First-principles data

Within PBE0-1/3, the point defect Ba_{Y} in wakefieldite (O4VY) (1 in every 6 substituted) is found to have a calculated widest gap near the Fermi level of 4.083 eV, a calculated gap between filled and empty levels of 0.000 eV, a net spin moment of the cell of 1 μB and a largest spin moment on one atom of 0.163 μB. In the lab, undoped O4VY (I41/amd) shows a band gap of 3.7 eV (host lattice of activated phosphor).
The point defect P_{Se} (next to 1 Ti and 2 W) in MoSe8TiW2 (No. 25) (1 in every 16 substituted) was studied in GFN1-xTB (tight binding) (remark: doubtful: the cell isn't fully relaxed), where its density of states within about 0.4 eV of the Fermi level equals 0.396 states/eV per atom.
Within PET-OMat-S (machine-learned potential), the MnRu6V5 (010) surface (No. 65) (d_slab = 18.9 Å) (remark: not the ground state) is found to have a surface energy of 2.40 J/m².
P substituting for S (site 4 of 8) in Ta2NbWS8 (P3m1) (1 in 32) was studied in r2SCAN+rVV10 (remark: doubtful: the cells may differ in a second way, such as a distortion that only some of them made, so their differences needn't come from the stated change), where its density of states within about 0.4 eV of the Fermi level equals 0.472 states/eV per atom.
Within DFT (PBEsol), Si substituting for In in InAl4P5 (Cm) (1 in 5) is found to have a calculated widest gap near the Fermi level of 1.403 eV and a calculated gap between filled and empty levels of 0.000 eV.
A neutral B-on-N antisite (next to 1 B) in GaAl6BN8 (F-43m) (32-atom cell) was studied in GW (G₀W₀@r2SCAN), where its calculated widest gap near the Fermi level equals 1.425 eV and its calculated gap between filled and empty levels equals 1.425 eV.
A film, in (110) orientation, of Mg3Sr4Zn2 (slab thickness of about 8 Å, surface indexed in the ordered cell) was studied in DFT (r2SCAN), where its work function equals 2.61 eV.
Within hybrid DFT (HSE06), WCo2Ni (I4/mmm) is found to have a density of states within about 0.2 eV of the Fermi level of 0.525 states/eV per atom and a mean Fermi velocity of 4.591 10⁵ m/s.
The point defect Pb_{Ga} in GaMo3Se3 (No. 176) (1 in every 4 substituted) was studied in PBEsol+DMFT, where its largest lasting moment of a d shell in the paramagnet equals 0.081 μB and its largest instantaneous moment of a d shell equals 1.710 μB.
Al2As6Ga3In (No. 6) was studied in hybrid DFT (HSE06), where its calculated widest gap near the Fermi level equals 1.296 eV and its calculated gap between filled and empty levels equals 1.296 eV.
Within DFT (PBEsol), the Cu2SnTe3 (100) surface (No. 44) (d_slab = 8.6 Å) is found to have a density of states within about 0.2 eV of the Fermi level of 0.605 states/eV per atom.
the OsRuTe4 (110) surface (No. 10) (d_slab = 9.6 Å) was studied in SG4 (remark: doubtful: it includes the strain energy of another functional's geometry), where its surface energy equals 0.94 J/m².
The neutral point defect Va_{In} in BInIr3 (No. 221) (40-atom simulation cell) was studied in vdW-DF3-opt1, where its density of states within about 0.4 eV of the Fermi level equals 0.458 states/eV per atom.
the AlCoCuIr (110) surface (No. 216) (d_slab = 6.2 Å) was studied in PBEsol+DMFT, where its largest lasting moment of a d shell in the paramagnet equals 1.528 μB, its largest instantaneous moment of a d shell equals 1.792 μB and its mass enhancement of the quasiparticles equals 4.052.
Within PET-OMat-S (machine-learned potential), Ti2GeN (R-3m) is found to have a shear modulus (Hill average) of 40.29 GPa, a Young's modulus (Hill average) of 110.8 GPa, an elastic constant C11 of 208.3 GPa, an elastic constant C12 of 99.07 GPa, an elastic constant C13 of 121.6 GPa and an elastic constant C33 of 242.6 GPa.
Within hybrid DFT (HSE06), Br substituting for O (6-fold site) in tetragonal SrTiO3 (I4/mcm) (1 in 24) (remark: doubtful) is found to have a net spin moment of the cell of 0.500 μB and a largest spin moment on one atom of 0.056 μB.
Within DFT (r2SCAN), the point defect Pd_{Si} in SiTa2 (No. 140) (1 in every 8 substituted) is found to have a density of states within about 0.4 eV of the Fermi level of 0.556 states/eV per atom.
Within PET-MAD-S 1.6 (machine-learned potential), AlRbS2 (No. 40) is found to have a volume of 32.0 Å³ per atom.
The point defect Cl_{Te} in Cu3NbS2Te2 (No. 35) (1 in every 8 substituted) was studied in DFT (r2SCAN), where its substitution energy equals 0.21 eV.
In8IrO8 (No. 139) was studied in hybrid DFT (HSE06), where its density of states within about 0.4 eV of the Fermi level equals 0.199 states/eV per atom, its spin polarisation near the Fermi level equals -58.41 % and its largest spin moment on one atom equals 0.045 μB.
Within DFT (LDA), Sn substituting for Al (site 1 of 4) in GaAl2AsSb2 (P3m1) (1 in 16) (remark: doubtful: the moment doesn't fit the electron count, so bands are partly filled on this k-mesh) is found to have a net spin moment of the cell of 0.555 μB and a largest spin moment on one atom of 0.132 μB.
Within DFT (PBEsol), AlAsSZn (No. 8) is found to have a lattice constant a of 6.793 Å, a lattice constant b of 3.922 Å, a lattice constant c of 6.730 Å, a density of 3.921 g/cm³, a mean distance to the nearest neighbour of 2.356 Å and a mean distance from As to its 4 nearest neighbours of 2.411 Å.
Within MS-B86bl, FeP2Ru (No. 26) is found to have a density of states within about 0.4 eV of the Fermi level of 0.337 states/eV per atom, a spin polarisation near the Fermi level of -22.63 % and a largest spin moment on one atom of 0.363 μB.
BaGa2O7Sb2 (No. 155) was studied in HSE06+BSE, where its binding energy of the lowest direct exciton equals 0.855 eV, its energy of the lowest bright exciton equals 3.690 eV and its refractive index at 589 nm with excitons equals 2.047.
The (0001) surface of Pd2AuSn4 (R-3m) (9.2 Å film) was studied in DFT (PBEsol), where its work function equals 4.08 eV.
Within HISS+SOC, the CuMgNiY (110) surface (No. 216) (d_slab = 11.4 Å) is found to have a density of states within about 0.2 eV of the Fermi level of 0.545 states/eV per atom.
Br3ClI2Rb2Te (No. 8) was studied in DFT (r2SCAN), where its bulk modulus equals 10 GPa.
Within PBEsol+D3(BJ), the neutral point defect Ga_{Al} in AlGa2 (No. 123) (54-atom simulation cell) is found to have a density of states within about 0.4 eV of the Fermi level of 0.392 states/eV per atom.
Within DFT (PBEsol), the neutral point defect Va_{Mg} (site 2 of 3) in CdMg3Se6Zn2 (No. 8) (36-atom simulation cell) (remark: doubtful: the moment doesn't fit the electron count, so bands are partly filled on this k-mesh) is found to have a net spin moment of the cell of 1.251 μB and a largest spin moment on one atom of 0.211 μB.
Within DFT (r2SCAN), the HgPd (001) surface (No. 198) (d_slab = 13.0 Å) is found to have a surface energy of 0.73 J/m².
Within DFT (r2SCAN), Cu2O3Si (No. 36) (remark: doubtful: it relaxed to a cell whose proportions differ from the given one's by over 8%) is found to have a volume of 11.9 Å³ per atom.
Within DFT (PBEsol), the point defect Co_{Pd} (site 4 of 5) in Pd12ScZr3 (No. 123) (1 in every 24 substituted) is found to have a substitution energy of 1.50 eV.